{"formula": "a-InGaZnO₄ (cooling rate 3 K/ps)", "case": "O atom (bonded to 1 Ga and 2 Zn; 2.87 Å from the defect) at an O vacancy holding one H (charge +1; as H on metal; the missing O was bonded to 1 Ga and 3 Zn; nearest metals Ga at 1.8 Å, Zn at 1.9 Å, Zn at 2.9 Å, Zn at 3.1 Å and Ga at 3.3 Å)", "xc": "r²SCAN", "remark": "such values missed their lab check; a learned potential made the glass; includes a lasting rearrangement of the glass", "¹⁷O NMR quadrupolar coupling parameter C_Q [MHz]": 5.31, "η_Q": 0.66}